Computed values

Ca on Ga's site with added H near the interface of Al2O3 on GaN(0001), 3.3 Å deep in GaN, interface 1, Ga-face (0001) GaN/Al2O3
functional: TASK
remark: one site in one model; shallow levels aren't counted; its depth differs with its charge
stable charge from the valence band maximum to the conduction band minimum of GaN: 0.00 e